When H2O adsorbed on a full inhibitor layer of bis(dimethylamino)dimethylsilane (bound by SiMe2(NMe2)2 → SiC6H17N2* + ½ H2; 1.9 per nm²) on bare ruthenium(0001) (cell footprint 1.57 nm²) is calculated with r²SCAN+rVV10 (remark: the reference surface relaxed to a lower form), the minimum H(molecule)–Ru(surface) distance is 2.65 Å and the net Bader charge of the adsorbed molecule is -0.08 e.